O vacancy near the interface of SiO2 on the (0001) and (000-1) faces of 4H-SiC, C-face (000-1) 4H-SiC/a-SiO2 interface 2, site 5.3 Å into the SiO2, bonded to 2 Si | TASK (remark: one site in one model; one charge is only metastable; the same calculation in HSE06 missed its lab check) | E(+2/0) − E_V in terms of the 4H-SiC valence band edge -0.20 eV | E(+1/0) − E_V in terms of the 4H-SiC valence band edge -1.12 eV